Calculated properties

gas-phase reaction WCl<sub>6</sub> + N<sub>2</sub>H<sub>4</sub> → W(NH<sub>2</sub>NH)Cl<sub>5</sub> + HCl / transition-state theory with Eckart tunneling on ωB97M-V//ωB97X-D3(BJ) (remark: this method missed its lab check on rates) / log10 per-collision reaction probability (HPL, 100 °C): -11.2 / log10 per-collision reaction probability (HPL, 200 °C): -9.8 / log10 per-collision reaction probability (HPL, 300 °C): -8.9 / log10 per-collision reaction probability (HPL, 400 °C): -8.2
the gas-phase dissociative electron attachment e⁻ + ZrH2F2 → ZrHF2 + H⁻ / PBE0-D3(BJ)//ωB97X-D3(BJ) (remark: not checked against measurements) / 0 K thermochemical limit for the reaction: 2.43 eV
reactant complex of the gas-phase protolysis ScCp3 + HCOOH → Sc(HCOO)Cp2 + CpH, singlet spin state / ωB97X-D3(BJ) / hydrogen–carbon distance for the bond that the reaction forms: 1.86 Å / H–C Mayer BO (bond made in the reaction): 0.17
the gas-phase dissociation SiH2F → SiHF + H / CCSD(T)//ωB97X-D3(BJ) (remark: not checked against measurements) / bond dissociation energy (BDE) at 0 K: 2.45 eV
P4mm PbTiO<sub>3</sub>(001) slab between two SrO-terminated SrRuO<sub>3</sub>(001) electrodes held at the same potential, 17 cation planes thick, ending in TiO2, cubic perovskite SrRuO3 strained to fit the film, abrupt single-domain model, with Hf in place of all the outermost cations at its top interface, polarized away from the top interface / r2SCAN+rVV10 (remark: not checked against measurements; carriers spilled into the film in r2SCAN+rVV10, so barriers and fields reflect a pinned band edge, not the interface) / OOP polarization at E = 0 for the atomic configuration at the center of the film: 64.9 μC/cm2
second transition state in the aqueous cleavage of the Si-C bond of SiF-CH2 at a corner of the cage Si4(CH2)6, whose other corners bear H (a cluster model of SiC) by water, 3 further explicit waters, in pure water, associative path; at this point: 2 H transfers / B3LYP-D4/C-PCM / interatomic distance r(Si-C) for the bond to the departing group: 1.992 Å / magnitude of the imaginary frequency ν‡: 413 cm^-1
gas-phase dissociative ionization e⁻ + ZrF2(NMe2)2 → ZrF2(NMe2)⁺ + NMe2 + 2 e⁻ / r2SCAN-D4//ωB97X-D3(BJ) (remark: not checked against measurements) / 0 K thermochemical limit for the reaction: 10.19 eV
BaCu<sub>8</sub>P<sub>4</sub> [I4/m, No. 87], after r2SCAN structural relaxation / GGA-PBEsol / specific Sharvin conductance, (001) plane: 0.485 ×10¹⁵ S/m² / specific Sharvin conductance, (100) plane: 0.277 ×10¹⁵ S/m² / specific Sharvin conductance, (110) plane: 0.282 ×10¹⁵ S/m² / specific Sharvin conductance, (101) plane: 0.472 ×10¹⁵ S/m² / specific Sharvin conductance, (111) plane: 0.460 ×10¹⁵ S/m²
beta-Ga<sub>2</sub>O<sub>3</sub>, Si substituting for Ga, charge +1, at a 4-fold site of Ga, Cs symmetry, atom: the defect's Si, with 4 O as neighbours / r²SCAN / single-atom spring constant k<sub>max</sub> along the stiffest direction with all other atoms clamped: 43.7 eV/Å² / middle eigenvalue of the on-site force-constant matrix with all other atoms held fixed: 42.0 eV/Å² / on-site force constant along the softest direction (all other atoms fixed): 37.0 eV/Å²
CH<sub>3</sub>CH(CH<sub>3</sub>)NCHCHNC(CH<sub>3</sub>)CH<sub>3</sub>(a) → CH<sub>3</sub>CH(CH<sub>3</sub>)NCHCHNC(CH<sub>2</sub>)CH<sub>3</sub>(a) + H(a) on NiSi(111)-Ni/Si / optB88-vdW//rev-vdW-DF2 (remark: the same calculation in rev-vdW-DF2 missed its lab check; the surface itself rearranges) / E<sub>TS</sub> − E<sub>IS</sub>, with the adsorbed reactant as initial state: 0.81 eV
CH2OH adsorbed on Co/Si-terminated CoSi(100) / rev-vdW-DF2 / Bader charge on the adsorbate (net): -0.57 e / work-function difference between the surface with and without the adsorbate, one adsorbate per 1.17 nm²: -0.38 eV / top harmonic vibrational frequency of the adsorbed species: 3583 cm^-1
Sc-doped tetragonal (P42/nmc) Hf<sub>0.5</sub>Zr<sub>0.5</sub>O<sub>2</sub> with Sc on 6.25% of cation sites and compensating vacancies on 1.56% of O sites, Hf<sub>15</sub>Zr<sub>15</sub>Sc<sub>2</sub>O<sub>63</sub> SQS supercell, one configuration, matched to the polar phase's (001) plane at -3% biaxial strain, own lowest-energy orientation / r2SCAN+rVV10 / crystallographic density: 8.249 g/cm³ / effective infrared-active mode frequency: 223 cm^-1
outward diffusion of H at the Al/Rh-terminated RhAl(110) surface, 1.3 H atoms/nm², from its most stable site up to 2.15 Å deep to that on the surface, no tunneling / RPBE + harmonic transition-state theory on rescaled rev-vdW-DF2 geometries and vibrations (remark: not checked against measurements) / lg(k/s⁻¹) at 200 °C: 13.0 / lg(k/s⁻¹) at 300 °C: 13.1 / lg(k/s⁻¹) at 400 °C: 13.1
pristine p(2×2)-reconstructed Si(100) with buckled dimers, Si atom (bonded to 2 C and 2 Cl) of intact adsorbed SiMe2Cl2, surface coverage 0.85 nm⁻² / r2SCAN ΔSCF on r2SCAN+rVV10 geometries (remark: not checked against measurements; at best metastable, as a reacted form is lower) / initial-state part of the Si 2p3/2 shift (relative to Si bonded to 2 C and 2 Cl in gaseous SiMe2Cl2): 1.23 eV
vapor-phase reaction of (acetylacetonato)(1,5-cyclooctadiene)rhodium with Si<sub>2</sub>H<sub>6</sub> yielding Rh(SiH<sub>3</sub>)<sub>2</sub>(acac)(cod), acac: acetylacetonate, cod: 1,5-cyclooctadiene / transition-state theory with Eckart tunneling on PBE0-D3(BJ)//ωB97X-D3(BJ) (remark: the same calculation in ωB97M-V missed its lab check on rates; may be far slower at low pressure) / common logarithm of the high-pressure limiting rate coefficient in cm³ molecule⁻¹ s⁻¹ at 100 °C: -21.9 / common logarithm of the high-pressure limiting rate coefficient in cm³ molecule⁻¹ s⁻¹ at 200 °C: -20.5 / common logarithm of the high-pressure limiting rate coefficient in cm³ molecule⁻¹ s⁻¹ at 300 °C: -19.5 / common logarithm of the high-pressure limiting rate coefficient in cm³ molecule⁻¹ s⁻¹ at 400 °C: -18.9
pristine Cu(111), reaction [C2H3O2]* + MoO2Cl2 → Cl* + [C2H3O2]MoO2Cl* at a full inhibitor layer of acetic acid (bound by AcOH → C2H3O2* + ½ H2; 6.7 per nm²), A = 1.48 nm² per cell / rev-vdW-DF2//r2SCAN+rVV10 (remark: not checked against measurements; from a constrained structure, not a true saddle; the top may be a constrained point on the way into the layer) / E<sub>TS</sub> − E(separated reactants): 0.28 eV